Simulation summary

Q: What does r2SCAN give for Nd2ZnSi3 in Imm2 (remark: 4f moments left out)?
A: The net magnetic moment μ is 0.00 μ_B/atom.

Task: estimate the r2SCAN result for the (113) surface plane of Ga<sub>8</sub>CoSc<sub>2</sub> in #123 (ISPIN = 1).
Answer: E<sub>vac</sub> − E<sub>F</sub> 4.42 eV